Computed values

SnGe2Te3 (Cm), -3% biaxial strain in the (100) plane, other dimensions held by r2SCAN (remark: doubtful: the gap is so narrow that the bands may be crossed or inverted) -> computed band gap 0.14 eV
WMo3Se4Te4 (Pm) by HSEsol -> computed band gap 1.09 eV
TiHf2TaSi4 (Pmmm) by r2SCAN -> computed band gap 0.00 eV
ordered Cd0.75Zn0.25Se (P-43m) by HSE06@PBE -> computed band gap 1.60 eV
MgInGaSnN4 (Pm) by PBE0 -> computed band gap 2.41 eV
NiAs-type VP by PBE+D3(BJ)-ATM -> computed band gap 0.00 eV
Sb3GaO4S2 (Amm2), under an applied pressure of 8 GPa by PBEsol -> computed band gap 0.00 eV
Ba4Hf2ZrTiO12 (I4mm) by PBE -> computed band gap 2.62 eV